Pt at the fcc Cu Σ5 (310)[001] symmetric tilt GB, Γ = 1/0.81 atoms/nm²
functional: PBEsol
remark: the same calculation in r2SCAN missed its lab check
minimum segregation energy over all sites, relative to a substitutional site in bulk Cu (negative if bound): -0.38 eV

Rh segregant at the coincidence interface between Cu(111) and β-Si3N4(0001), A = 0.50 nm² per solute, coincidence lattice of 9:1 surface meshes, azimuthal rotation 0°, Si3N4 strained by -0.3% and -0.3%
functional: PBEsol
remark: not checked against measurements; an idealized interface, with no sites tried inside the Si3N4
minimum segregation energy over all sites, relative to a substitutional site in bulk Cu (negative if bound): -0.30 eV

Cr at the coincidence-site-lattice interface Cu(111)/bcc Ta(110), replacing the most compressed Cu, coverage one solute atom per 0.78 nm², 14:10 matching of surface cells, rotation 10.2°, Ta strain 3.1% and -2.7%
functional: r2SCAN
remark: not checked against measurements; an idealized interface, with no sites tried inside the Ta
segregation energy from substitutional solution in bulk copper (negative when the solute is bound): 0.11 eV

Ta at the Cu(111)/Ti(0001) coincidence interface, replacing the most compressed Cu, coverage one solute atom per 0.66 nm², 4:3 matching of surface cells, rotation 30°, Ti strain -0.6% and -0.6%
functional: r2SCAN
remark: not checked against measurements; an idealized interface, with no sites tried inside the Ti
segregation energy from substitutional solution in bulk copper (negative when the solute is bound): -0.07 eV

nickel segregated at the Cu(001)∥TiN(001) coincidence interface, A = 0.83 nm² per solute, coincidence lattice of 13:9 surface meshes, azimuthal rotation 33.7°, TiN strained by 1.5% and 1.5%
functional: RPBE
remark: not checked against measurements; an idealized interface, with no sites tried inside the TiN
minimum segregation energy over all sites, relative to a substitutional site in bulk Cu (negative if bound): -0.34 eV